Q: What does r²SCAN give for half-Heusler PtMgSb?
A: The lowest principal plasma energy is 6.27 eV, the second-highest principal plasma energy divided by the highest is 1, the fraction of incident solar radiation absorbed by a flat surface is 39 %, the light transmittance τ_v of a layer of thickness 10 nm under daylight illumination is 74 %, the LSPR quality factor −ε′/ε″ (λ = 633 nm) is 1.04 and the reflectance at 633 nm is 54 %.

Q: What does r²SCAN give for tetragonal GaMnGe(111) (space group P4/nmm, no. 129)?
A: The E_surf is 0.93 J/m².

Q: What does r2SCAN, with independent particles give for hexagonal ZnMn2C (space group P63/mmc, no. 194)?
A: The Im(ñ) of the film at 365 nm is 2.14 and the 365 nm refractive index (RI) of the film is 2.51.

Q: What does r2SCAN+U give for AgNiF5 (space group C2/c)?
A: The bulk modulus K is 43 GPa.

Q: What does r²SCAN give for tetragonal In2CuAsTe2 (space group I-4m2, no. 119) (remark: without scattering by electrons)?
A: The κ_L along a at 300 K (BTE, r2SCAN) is 9.70 W/mK, the lattice thermal conductivity along the b axis at 300 K (BTE, r2SCAN) is 9.70 W/mK, the c-axis κ_lat at 300 K from first-principles Boltzmann transport (r²SCAN) is 6.72 W/mK, the directionally averaged lattice thermal conductivity κ_l at 300 K for a monoisotopic composition (Peierls–Boltzmann equation, r2SCAN) is 8.80 W/mK and the r2SCAN Boltzmann-transport lattice thermal conductivity κ_l along the best-conducting direction at 300 K is 9.70 W/mK.

Q: What does r²SCAN give for zinc-blende AlAs (space group F-43m) (temperature: 600)?
A: The c-axis κ_lat at 600 K from first-principles Boltzmann transport (r²SCAN) is 40.67 W/mK.

Task: estimate the Boltzmann equation in r2SCAN result for trigonal ZrGe2O6 (space group P-31m, no. 162).
Answer: fraction of the phonon thermal conductivity carried by interband tunneling at 600 K (r2SCAN BTE) 8.16 %, r2SCAN Boltzmann-transport lattice thermal conductivity anisotropy (highest/lowest direction) at 600 K 1.13, lattice thermal conductivity along the least conductive direction at 600 K (BTE, r2SCAN) 7.49 W/mK, average frequency-normalised phonon linewidth at 600 K (Boltzmann transport, r2SCAN) 2.75 % and lattice thermal conductivity (κ_xx + κ_yy + κ_zz)/3 at 600 K in r2SCAN 8.12 W/mK

Task: estimate the HSE06 result for hexagonal V6Ca10O25 (space group P-6, no. 174).
Answer: calculated lowest direct bandgap 3.81 eV

Q: What does r²SCAN give for W5Mo7 (space group P2/m)?
A: The mean atomic volume is 15.7 Å³ per atom.

Task: estimate the Boltzmann equation in r2SCAN+rVV10 result for rhombohedral InBiSe3 (space group R3m, no. 160).
Answer: fraction of the phonon thermal conductivity carried by interband tunneling at 300 K (r2SCAN BTE) 13.11 %, r2SCAN Boltzmann-transport lattice thermal conductivity anisotropy (highest/lowest direction) at 300 K 2.62, lattice thermal conductivity along the least conductive direction at 300 K (BTE, r2SCAN) 0.47 W/mK, average frequency-normalised phonon linewidth at 300 K (Boltzmann transport, r2SCAN) 4.99 % and Tr(κ_L)/3 at 300 K from DFT (r2SCAN) and the Boltzmann transport equation 0.97 W/mK

Q: What does HSE06 give for La4Ce7O20 (space group P-1)?
A: The calculated lowest direct bandgap is 3.62 eV and the calculated E_g (with SOC) is 3.48 eV.

Task: estimate the HSE06 result for orthorhombic Hf2LiN3 (space group Cmcm, no. 63).
Answer: calculated lowest direct bandgap 1.54 eV